Calculated properties

P6₃/mmc CrSb(101̄0)/Fm3̄m PbS(100) / r2SCAN+rVV10 / minimum distance across the interface d_min 2.54 Å / interface dipole barrier 1.03 eV
P6/mmm YB₂(101̄1)/R3̄c AlF₃(011̄2) / r2SCAN+rVV10 / minimum distance across the interface d_min 2.13 Å / interface dipole barrier -1.63 eV